Relaxed structures from a DFT study of NH2NH adsorbed on Ir(111) precovered with 1.2 (EtCp) per nm²

They can include metastable forms and reference structures, such as a clean host or a free molecule. Learned potentials proposed many of the starting structures, and made any amorphous part.

A slab (C14H21Ir150N2), relaxed in rev-vdW-DF2 with the first 100 atoms held:
187
Lattice="13.643 0 0 -6.8215 11.8152 0 0 0 30" pbc="T T F"
Ir 1.364 0.788 6
Ir 4.093 0.788 6
Ir 6.821 0.788 6
Ir 9.55 0.788 6
Ir 12.279 0.788 6
Ir 0 3.151 6
Ir 2.729 3.151 6
Ir 5.457 3.151 6
Ir 8.186 3.151 6
Ir 10.914 3.151 6
Ir -1.364 5.514 6
Ir 1.364 5.514 6
Ir 4.093 5.514 6
Ir 6.822 5.514 6
Ir 9.55 5.514 6
Ir -2.729 7.877 6
Ir 0 7.877 6
Ir 2.729 7.877 6
Ir 5.457 7.877 6
Ir 8.186 7.877 6
Ir -4.093 10.24 6
Ir -1.364 10.24 6
Ir 1.364 10.24 6
Ir 4.093 10.24 6
Ir 6.822 10.24 6
Ir 0 0 8.228
Ir 2.729 0 8.228
Ir 5.457 0 8.228
Ir 8.186 0 8.228
Ir 10.914 0 8.228
Ir -1.364 2.363 8.228
Ir 1.364 2.363 8.228
Ir 4.093 2.363 8.228
Ir 6.822 2.363 8.228
Ir 9.55 2.363 8.228
Ir -2.729 4.726 8.228
Ir 0 4.726 8.228
Ir 2.729 4.726 8.228
Ir 5.457 4.726 8.228
Ir 8.186 4.726 8.228
Ir -4.093 7.089 8.228
Ir -1.364 7.089 8.228
Ir 1.364 7.089 8.228
Ir 4.093 7.089 8.228
Ir 6.821 7.089 8.228
Ir -5.457 9.452 8.228
Ir -2.729 9.452 8.228
Ir 0 9.452 8.228
Ir 2.729 9.452 8.228
Ir 5.457 9.452 8.228
Ir 0 1.575 10.456
Ir 2.729 1.575 10.456
Ir 5.457 1.575 10.456
Ir 8.186 1.575 10.456
Ir 10.914 1.575 10.456
Ir -1.364 3.938 10.456
Ir 1.364 3.938 10.456
Ir 4.093 3.938 10.456
Ir 6.822 3.938 10.456
Ir 9.55 3.938 10.456
Ir -2.729 6.301 10.456
Ir 0 6.301 10.456
Ir 2.729 6.301 10.456
Ir 5.457 6.301 10.456
Ir 8.186 6.301 10.456
Ir -4.093 8.665 10.456
Ir -1.364 8.665 10.456
Ir 1.364 8.665 10.456
Ir 4.093 8.665 10.456
Ir 6.821 8.665 10.456
Ir -5.457 11.027 10.456
Ir -2.729 11.027 10.456
Ir 0 11.027 10.456
Ir 2.729 11.027 10.456
Ir 5.457 11.027 10.456
Ir 1.364 0.788 12.684
Ir 4.093 0.788 12.684
Ir 6.821 0.788 12.684
Ir 9.55 0.788 12.684
Ir 12.279 0.788 12.684
Ir 0 3.151 12.684
Ir 2.729 3.151 12.684
Ir 5.457 3.151 12.684
Ir 8.186 3.151 12.684
Ir 10.914 3.151 12.684
Ir -1.364 5.514 12.684
Ir 1.364 5.514 12.684
Ir 4.093 5.514 12.684
Ir 6.822 5.514 12.684
Ir 9.55 5.514 12.684
Ir -2.729 7.877 12.684
Ir 0 7.877 12.684
Ir 2.729 7.877 12.684
Ir 5.457 7.877 12.684
Ir 8.186 7.877 12.684
Ir -4.093 10.24 12.684
Ir -1.364 10.24 12.684
Ir 1.364 10.24 12.684
Ir 4.093 10.24 12.684
Ir 6.822 10.24 12.684
Ir 0 0.015 14.911
Ir 10.92 0.015 14.901
Ir 1.353 2.345 14.912
Ir 9.571 2.348 14.915
Ir 4.093 2.384 14.928
Ir 6.823 2.36 14.893
Ir 12.279 2.356 14.916
Ir -2.721 4.723 14.905
Ir -0.011 4.72 14.901
Ir 2.722 4.722 14.889
Ir 5.455 4.725 14.895
Ir 8.192 4.726 14.896
Ir -4.085 7.104 14.906
Ir -1.365 7.103 14.907
Ir 1.378 7.075 14.926
Ir 4.093 7.084 14.895
Ir 6.819 7.083 14.913
Ir -5.444 9.443 14.912
Ir -2.724 9.448 14.919
Ir -0.016 9.434 14.923
Ir 2.727 9.451 14.893
Ir 5.46 9.459 14.898
Ir -4.09 11.81 14.902
Ir -1.373 11.81 14.907
Ir 1.365 11.813 14.891
Ir 1.343 3.929 17.046
Ir 2.739 1.567 17.073
Ir 5.459 1.595 17.082
Ir 8.165 1.565 17.073
Ir 6.841 3.924 17.074
Ir 9.52 3.958 17.054
Ir -2.725 6.274 17.052
Ir 0.006 6.298 17.071
Ir 5.512 6.338 17.106
Ir 8.178 6.286 17.071
Ir 1.391 8.65 17.075
Ir 4.09 8.694 17.079
Ir 6.809 8.669 17.072
Ir -5.468 11.034 17.051
Ir 0.031 11.047 17.061
Ir 2.712 11.015 17.073
Ir 5.447 10.989 17.051
Ir 4.067 3.918 17.155
Ir -1.379 3.96 17.165
Ir 2.705 6.283 17.152
Ir -2.717 11.049 17.151
Ir 0.021 1.559 17.268
Ir 10.871 1.571 17.313
Ir -4.114 8.658 17.259
Ir -1.328 8.671 17.322
N 3.639 5.249 18.738
N 4.855 5.951 19.108
C -1.361 3.339 19.202
C -2.747 10.454 19.197
C -0.585 1.072 19.305
C 11.571 1.057 19.33
C -0.162 2.445 19.264
C 11.094 2.418 19.348
C -3.514 8.185 19.304
C -2.025 8.177 19.339
C -3.942 9.557 19.257
C -1.556 9.541 19.352
H 8.354 1.511 19.523
H 9.465 3.79 19.634
H 3.099 4.943 19.557
H 5.498 5.332 19.622
H 4.643 6.815 19.627
H 1.166 8.614 19.554
H -4.901 9.905 19.645
H 0.076 10.917 19.602
H 0.001 0.259 19.736
H 0.793 2.795 19.659
H -4.101 7.37 19.729
H 11.024 0.217 19.762
H -1.476 7.344 19.781
H -2.76 11.349 19.832
H -1.352 4.224 19.853
C 9.907 2.909 20.145
C -0.368 10.05 20.136
C 8.82 1.891 20.454
C 0.717 9.039 20.473
H 9.212 1.024 21.008
H 1.526 9.519 21.042
H 8.02 2.35 21.054
H 10.323 3.297 21.097
H 0.324 8.201 21.07
H -0.782 10.469 21.076

A slab (C14H21Ir150N2), relaxed in rev-vdW-DF2 with the first 100 atoms held:
187
Lattice="13.643 0 0 -6.8215 11.8152 0 0 0 30" pbc="T T F"
Ir 1.364 0.788 6
Ir 4.093 0.788 6
Ir 6.821 0.788 6
Ir 9.55 0.788 6
Ir 12.279 0.788 6
Ir 0 3.151 6
Ir 2.729 3.151 6
Ir 5.457 3.151 6
Ir 8.186 3.151 6
Ir 10.914 3.151 6
Ir -1.364 5.514 6
Ir 1.364 5.514 6
Ir 4.093 5.514 6
Ir 6.822 5.514 6
Ir 9.55 5.514 6
Ir -2.729 7.877 6
Ir 0 7.877 6
Ir 2.729 7.877 6
Ir 5.457 7.877 6
Ir 8.186 7.877 6
Ir -4.093 10.24 6
Ir -1.364 10.24 6
Ir 1.364 10.24 6
Ir 4.093 10.24 6
Ir 6.822 10.24 6
Ir 0 0 8.228
Ir 2.729 0 8.228
Ir 5.457 0 8.228
Ir 8.186 0 8.228
Ir 10.914 0 8.228
Ir -1.364 2.363 8.228
Ir 1.364 2.363 8.228
Ir 4.093 2.363 8.228
Ir 6.822 2.363 8.228
Ir 9.55 2.363 8.228
Ir -2.729 4.726 8.228
Ir 0 4.726 8.228
Ir 2.729 4.726 8.228
Ir 5.457 4.726 8.228
Ir 8.186 4.726 8.228
Ir -4.093 7.089 8.228
Ir -1.364 7.089 8.228
Ir 1.364 7.089 8.228
Ir 4.093 7.089 8.228
Ir 6.821 7.089 8.228
Ir -5.457 9.452 8.228
Ir -2.729 9.452 8.228
Ir 0 9.452 8.228
Ir 2.729 9.452 8.228
Ir 5.457 9.452 8.228
Ir 0 1.575 10.456
Ir 2.729 1.575 10.456
Ir 5.457 1.575 10.456
Ir 8.186 1.575 10.456
Ir 10.914 1.575 10.456
Ir -1.364 3.938 10.456
Ir 1.364 3.938 10.456
Ir 4.093 3.938 10.456
Ir 6.822 3.938 10.456
Ir 9.55 3.938 10.456
Ir -2.729 6.301 10.456
Ir 0 6.301 10.456
Ir 2.729 6.301 10.456
Ir 5.457 6.301 10.456
Ir 8.186 6.301 10.456
Ir -4.093 8.665 10.456
Ir -1.364 8.665 10.456
Ir 1.364 8.665 10.456
Ir 4.093 8.665 10.456
Ir 6.821 8.665 10.456
Ir -5.457 11.027 10.456
Ir -2.729 11.027 10.456
Ir 0 11.027 10.456
Ir 2.729 11.027 10.456
Ir 5.457 11.027 10.456
Ir 1.364 0.788 12.684
Ir 4.093 0.788 12.684
Ir 6.821 0.788 12.684
Ir 9.55 0.788 12.684
Ir 12.279 0.788 12.684
Ir 0 3.151 12.684
Ir 2.729 3.151 12.684
Ir 5.457 3.151 12.684
Ir 8.186 3.151 12.684
Ir 10.914 3.151 12.684
Ir -1.364 5.514 12.684
Ir 1.364 5.514 12.684
Ir 4.093 5.514 12.684
Ir 6.822 5.514 12.684
Ir 9.55 5.514 12.684
Ir -2.729 7.877 12.684
Ir 0 7.877 12.684
Ir 2.729 7.877 12.684
Ir 5.457 7.877 12.684
Ir 8.186 7.877 12.684
Ir -4.093 10.24 12.684
Ir -1.364 10.24 12.684
Ir 1.364 10.24 12.684
Ir 4.093 10.24 12.684
Ir 6.822 10.24 12.684
Ir 0.008 0.003 14.901
Ir 2.737 0.003 14.918
Ir 8.186 0.016 14.912
Ir 10.916 0.018 14.916
Ir 6.828 2.345 14.923
Ir 12.267 2.346 14.916
Ir 1.382 2.36 14.916
Ir 4.082 2.358 14.912
Ir 9.549 2.358 14.912
Ir -0.005 4.717 14.891
Ir 2.732 4.744 14.924
Ir 5.46 4.721 14.893
Ir 8.193 4.717 14.9
Ir 10.907 4.713 14.898
Ir -1.369 7.091 14.889
Ir 1.366 7.088 14.883
Ir 4.093 7.091 14.896
Ir 6.825 7.09 14.895
Ir 9.549 7.088 14.89
Ir 0.02 9.446 14.926
Ir -5.451 9.467 14.902
Ir -2.725 9.479 14.92
Ir 2.73 9.458 14.903
Ir 5.45 9.452 14.921
Ir -1.372 11.809 14.911
Ir -0.014 1.588 17.058
Ir 5.468 1.586 17.058
Ir -1.341 3.953 17.059
Ir 1.357 3.955 17.075
Ir 4.09 3.977 17.073
Ir 6.785 3.959 17.058
Ir 9.545 3.97 17.138
Ir -2.735 6.308 17.074
Ir -0.055 6.272 17.068
Ir 5.485 6.287 17.078
Ir 8.178 6.312 17.074
Ir -4.092 8.622 17.058
Ir -1.359 8.646 17.071
Ir 4.153 8.699 17.109
Ir 6.829 8.656 17.08
Ir 0.006 10.998 17.07
Ir 2.723 11.015 17.054
Ir 5.48 11.025 17.072
Ir 2.692 6.281 17.151
Ir 1.336 8.638 17.153
Ir -5.468 11.009 17.152
Ir 2.721 1.601 17.258
Ir 8.157 1.572 17.274
Ir 10.937 1.574 17.279
Ir -2.717 10.992 17.324
N 2.268 7.599 18.735
N 3.491 8.288 19.11
C 9.539 3.441 19.206
C -4.966 11.332 19.197
C 4.186 0.035 19.341
C 2.031 1.001 19.257
C 8.805 1.141 19.317
C 10.297 1.15 19.319
C 3.433 1.319 19.305
C 8.36 2.508 19.257
C 10.727 2.522 19.26
C -3.58 10.759 19.353
H 1.727 7.28 19.548
H -1.422 8.853 19.548
H 1.248 1.656 19.642
H 4.132 7.656 19.61
H -3.962 8.66 19.613
H 3.842 2.236 19.73
H 7.402 2.85 19.657
H 11.682 2.873 19.658
H 3.284 9.139 19.651
H 8.237 0.327 19.769
H 10.877 0.346 19.773
H -5.747 10.896 19.834
H -1.641 11.793 19.786
H 8.648 5.244 19.961
H 10.411 5.251 19.965
C -3.426 9.478 20.14
C 9.531 4.616 20.173
C -2.008 9.037 20.47
H -2.022 8.099 21.044
H -3.988 9.633 21.083
H -1.471 9.796 21.061
C 9.529 4.174 21.643
H 8.641 3.567 21.878
H 10.419 3.57 21.881
H 9.527 5.046 22.313

A slab (C14H21Ir150N2), relaxed in rev-vdW-DF2 with the first 100 atoms held:
187
Lattice="13.643 0 0 -6.8215 11.8152 0 0 0 30" pbc="T T F"
Ir 1.364 0.788 6
Ir 4.093 0.788 6
Ir 6.821 0.788 6
Ir 9.55 0.788 6
Ir 12.279 0.788 6
Ir 0 3.151 6
Ir 2.729 3.151 6
Ir 5.457 3.151 6
Ir 8.186 3.151 6
Ir 10.914 3.151 6
Ir -1.364 5.514 6
Ir 1.364 5.514 6
Ir 4.093 5.514 6
Ir 6.822 5.514 6
Ir 9.55 5.514 6
Ir -2.729 7.877 6
Ir 0 7.877 6
Ir 2.729 7.877 6
Ir 5.457 7.877 6
Ir 8.186 7.877 6
Ir -4.093 10.24 6
Ir -1.364 10.24 6
Ir 1.364 10.24 6
Ir 4.093 10.24 6
Ir 6.822 10.24 6
Ir 0 0 8.228
Ir 2.729 0 8.228
Ir 5.457 0 8.228
Ir 8.186 0 8.228
Ir 10.914 0 8.228
Ir -1.364 2.363 8.228
Ir 1.364 2.363 8.228
Ir 4.093 2.363 8.228
Ir 6.822 2.363 8.228
Ir 9.55 2.363 8.228
Ir -2.729 4.726 8.228
Ir 0 4.726 8.228
Ir 2.729 4.726 8.228
Ir 5.457 4.726 8.228
Ir 8.186 4.726 8.228
Ir -4.093 7.089 8.228
Ir -1.364 7.089 8.228
Ir 1.364 7.089 8.228
Ir 4.093 7.089 8.228
Ir 6.821 7.089 8.228
Ir -5.457 9.452 8.228
Ir -2.729 9.452 8.228
Ir 0 9.452 8.228
Ir 2.729 9.452 8.228
Ir 5.457 9.452 8.228
Ir 0 1.575 10.456
Ir 2.729 1.575 10.456
Ir 5.457 1.575 10.456
Ir 8.186 1.575 10.456
Ir 10.914 1.575 10.456
Ir -1.364 3.938 10.456
Ir 1.364 3.938 10.456
Ir 4.093 3.938 10.456
Ir 6.822 3.938 10.456
Ir 9.55 3.938 10.456
Ir -2.729 6.301 10.456
Ir 0 6.301 10.456
Ir 2.729 6.301 10.456
Ir 5.457 6.301 10.456
Ir 8.186 6.301 10.456
Ir -4.093 8.665 10.456
Ir -1.364 8.665 10.456
Ir 1.364 8.665 10.456
Ir 4.093 8.665 10.456
Ir 6.821 8.665 10.456
Ir -5.457 11.027 10.456
Ir -2.729 11.027 10.456
Ir 0 11.027 10.456
Ir 2.729 11.027 10.456
Ir 5.457 11.027 10.456
Ir 1.364 0.788 12.684
Ir 4.093 0.788 12.684
Ir 6.821 0.788 12.684
Ir 9.55 0.788 12.684
Ir 12.279 0.788 12.684
Ir 0 3.151 12.684
Ir 2.729 3.151 12.684
Ir 5.457 3.151 12.684
Ir 8.186 3.151 12.684
Ir 10.914 3.151 12.684
Ir -1.364 5.514 12.684
Ir 1.364 5.514 12.684
Ir 4.093 5.514 12.684
Ir 6.822 5.514 12.684
Ir 9.55 5.514 12.684
Ir -2.729 7.877 12.684
Ir 0 7.877 12.684
Ir 2.729 7.877 12.684
Ir 5.457 7.877 12.684
Ir 8.186 7.877 12.684
Ir -4.093 10.24 12.684
Ir -1.364 10.24 12.684
Ir 1.364 10.24 12.684
Ir 4.093 10.24 12.684
Ir 6.822 10.24 12.684
Ir 0.007 0.019 14.919
Ir 8.186 -0.001 14.893
Ir 10.923 0.009 14.899
Ir 1.35 2.349 14.906
Ir -1.363 2.363 14.915
Ir 4.091 2.383 14.93
Ir 6.822 2.361 14.892
Ir 9.563 2.358 14.902
Ir -2.711 4.726 14.922
Ir -0.015 4.719 14.903
Ir 2.723 4.721 14.89
Ir 5.457 4.726 14.895
Ir 8.193 4.726 14.896
Ir -4.087 7.106 14.905
Ir -1.365 7.102 14.904
Ir 1.381 7.076 14.924
Ir 4.095 7.087 14.894
Ir 6.82 7.085 14.915
Ir -5.444 9.444 14.913
Ir -2.724 9.449 14.918
Ir -0.017 9.435 14.926
Ir 2.727 9.454 14.893
Ir 5.461 9.458 14.895
Ir -4.089 11.811 14.904
Ir -1.374 11.81 14.909
Ir 1.346 3.929 17.037
Ir 2.739 1.565 17.072
Ir 5.46 1.597 17.082
Ir 8.171 1.575 17.076
Ir 6.846 3.921 17.077
Ir 9.512 3.956 17.058
Ir -2.727 6.289 17.053
Ir 0.008 6.314 17.063
Ir 5.51 6.337 17.106
Ir 8.176 6.288 17.07
Ir 1.39 8.651 17.073
Ir 4.09 8.695 17.079
Ir 6.809 8.666 17.074
Ir -5.473 11.038 17.059
Ir 2.719 11.02 17.075
Ir 5.451 10.989 17.06
Ir 0.033 11.052 17.062
Ir 10.875 1.555 17.161
Ir 4.062 3.918 17.153
Ir 2.706 6.284 17.152
Ir -2.713 11.051 17.154
Ir 0.004 1.543 17.286
Ir -1.383 3.961 17.264
Ir -4.117 8.665 17.256
Ir -1.329 8.672 17.325
N 3.638 5.248 18.738
N 4.856 5.947 19.107
C 11.36 1.86 19.227
C 11.586 3.35 19.244
C -2.732 10.451 19.2
C 12.752 1.289 19.277
C 0.084 2.346 19.316
C -0.649 3.642 19.302
C -3.538 8.195 19.304
C -2.051 8.162 19.337
C -3.941 9.574 19.256
C -1.556 9.517 19.355
H 2.883 11.277 19.512
H 3.101 4.94 19.558
H 5.499 5.327 19.619
H 4.646 6.81 19.629
H 1.156 8.54 19.563
H -4.897 9.94 19.634
H 0.107 10.851 19.644
H 12.935 0.293 19.684
H 10.817 4.009 19.655
H -0.225 4.546 19.742
H -4.14 7.391 19.729
H 1.077 2.249 19.759
H -1.517 7.319 19.778
H -2.732 11.345 19.837
H 9.394 1.885 20.075
C -0.364 9.988 20.157
C 10.361 1.394 20.284
C 3.329 11.709 20.43
C 0.688 8.938 20.485
H 4.268 11.166 20.62
H 0.257 8.086 21.034
H 1.488 9.371 21.101
H -0.777 10.397 21.102
H 10.713 1.798 21.257
H 2.64 11.501 21.264

A slab (C14H21Ir150N2), relaxed in rev-vdW-DF2 with the first 100 atoms held:
187
Lattice="13.643 0 0 -6.8215 11.8152 0 0 0 30" pbc="T T F"
Ir 1.364 0.788 6
Ir 4.093 0.788 6
Ir 6.821 0.788 6
Ir 9.55 0.788 6
Ir 12.279 0.788 6
Ir 0 3.151 6
Ir 2.729 3.151 6
Ir 5.457 3.151 6
Ir 8.186 3.151 6
Ir 10.914 3.151 6
Ir -1.364 5.514 6
Ir 1.364 5.514 6
Ir 4.093 5.514 6
Ir 6.822 5.514 6
Ir 9.55 5.514 6
Ir -2.729 7.877 6
Ir 0 7.877 6
Ir 2.729 7.877 6
Ir 5.457 7.877 6
Ir 8.186 7.877 6
Ir -4.093 10.24 6
Ir -1.364 10.24 6
Ir 1.364 10.24 6
Ir 4.093 10.24 6
Ir 6.822 10.24 6
Ir 0 0 8.228
Ir 2.729 0 8.228
Ir 5.457 0 8.228
Ir 8.186 0 8.228
Ir 10.914 0 8.228
Ir -1.364 2.363 8.228
Ir 1.364 2.363 8.228
Ir 4.093 2.363 8.228
Ir 6.822 2.363 8.228
Ir 9.55 2.363 8.228
Ir -2.729 4.726 8.228
Ir 0 4.726 8.228
Ir 2.729 4.726 8.228
Ir 5.457 4.726 8.228
Ir 8.186 4.726 8.228
Ir -4.093 7.089 8.228
Ir -1.364 7.089 8.228
Ir 1.364 7.089 8.228
Ir 4.093 7.089 8.228
Ir 6.821 7.089 8.228
Ir -5.457 9.452 8.228
Ir -2.729 9.452 8.228
Ir 0 9.452 8.228
Ir 2.729 9.452 8.228
Ir 5.457 9.452 8.228
Ir 0 1.575 10.456
Ir 2.729 1.575 10.456
Ir 5.457 1.575 10.456
Ir 8.186 1.575 10.456
Ir 10.914 1.575 10.456
Ir -1.364 3.938 10.456
Ir 1.364 3.938 10.456
Ir 4.093 3.938 10.456
Ir 6.822 3.938 10.456
Ir 9.55 3.938 10.456
Ir -2.729 6.301 10.456
Ir 0 6.301 10.456
Ir 2.729 6.301 10.456
Ir 5.457 6.301 10.456
Ir 8.186 6.301 10.456
Ir -4.093 8.665 10.456
Ir -1.364 8.665 10.456
Ir 1.364 8.665 10.456
Ir 4.093 8.665 10.456
Ir 6.821 8.665 10.456
Ir -5.457 11.027 10.456
Ir -2.729 11.027 10.456
Ir 0 11.027 10.456
Ir 2.729 11.027 10.456
Ir 5.457 11.027 10.456
Ir 1.364 0.788 12.684
Ir 4.093 0.788 12.684
Ir 6.821 0.788 12.684
Ir 9.55 0.788 12.684
Ir 12.279 0.788 12.684
Ir 0 3.151 12.684
Ir 2.729 3.151 12.684
Ir 5.457 3.151 12.684
Ir 8.186 3.151 12.684
Ir 10.914 3.151 12.684
Ir -1.364 5.514 12.684
Ir 1.364 5.514 12.684
Ir 4.093 5.514 12.684
Ir 6.822 5.514 12.684
Ir 9.55 5.514 12.684
Ir -2.729 7.877 12.684
Ir 0 7.877 12.684
Ir 2.729 7.877 12.684
Ir 5.457 7.877 12.684
Ir 8.186 7.877 12.684
Ir -4.093 10.24 12.684
Ir -1.364 10.24 12.684
Ir 1.364 10.24 12.684
Ir 4.093 10.24 12.684
Ir 6.822 10.24 12.684
Ir 9.562 2.348 14.902
Ir 12.258 2.349 14.912
Ir 1.36 2.354 14.891
Ir 4.094 2.381 14.921
Ir 6.825 2.358 14.896
Ir -0.006 4.727 14.89
Ir 2.731 4.726 14.883
Ir 5.456 4.728 14.897
Ir 8.19 4.726 14.896
Ir 10.913 4.725 14.892
Ir -4.088 7.112 14.908
Ir -1.365 7.112 14.908
Ir 1.383 7.081 14.928
Ir 4.094 7.094 14.901
Ir 6.815 7.088 14.919
Ir -5.444 9.444 14.914
Ir -2.725 9.45 14.916
Ir -0.004 9.44 14.919
Ir 2.725 9.467 14.917
Ir 5.457 9.463 14.908
Ir -4.087 11.808 14.904
Ir -1.369 11.812 14.906
Ir 1.374 11.805 14.909
Ir 4.088 11.814 14.918
Ir 6.812 11.808 14.903
Ir 8.151 1.596 17.049
Ir 0.028 1.579 17.053
Ir 2.72 1.58 17.076
Ir 5.457 1.599 17.075
Ir 1.312 3.909 17.064
Ir 4.058 3.913 17.149
Ir 6.847 3.923 17.076
Ir -1.372 3.961 17.076
Ir 9.548 3.959 17.069
Ir -2.724 6.262 17.051
Ir 0.004 6.283 17.073
Ir 5.513 6.333 17.111
Ir 8.183 6.285 17.07
Ir 1.372 8.632 17.078
Ir 4.094 8.655 17.062
Ir 6.822 8.664 17.076
Ir -5.478 11.045 17.058
Ir 0.009 11.041 17.055
Ir -2.727 11.059 17.14
Ir 2.696 6.271 17.156
Ir 5.477 11.021 17.166
Ir 10.926 1.606 17.292
Ir -4.115 8.655 17.295
Ir -1.347 8.658 17.276
Ir 2.707 11.005 17.269
N 3.63 5.23 18.734
N 4.85 5.921 19.11
C -2.711 10.5 19.189
C 4.931 11.329 19.204
C 11.554 1.003 19.322
C 10.138 1.277 19.314
C -1.989 8.219 19.32
C -3.9 9.601 19.279
C -1.534 9.581 19.272
C 3.556 10.742 19.271
C 2.581 11.8 19.303
C -3.489 8.221 19.361
H 3.088 4.911 19.547
H 5.49 5.291 19.613
H 4.643 6.774 19.648
H -0.076 1.678 19.678
H 9.7 2.178 19.749
H 3.377 9.744 19.672
H -0.573 9.913 19.668
H -4.851 9.959 19.681
H 1.583 11.709 19.734
H 9.718 6.173 19.847
H -1.418 7.398 19.758
H 5.697 10.878 19.849
H -2.703 11.401 19.815
H -1.315 2.916 19.907
H 8.338 7.268 19.969
C 12.547 1.849 20.079
C 9.418 7.183 20.174
C 12.519 1.533 21.581
C -3.951 7.358 21.675
H 12.774 0.48 21.777
H -2.879 7.257 21.9
H 11.521 1.723 22.005
H -4.276 8.351 22.024
H -0.399 2.161 22.12
H 9.153 6.597 22.259
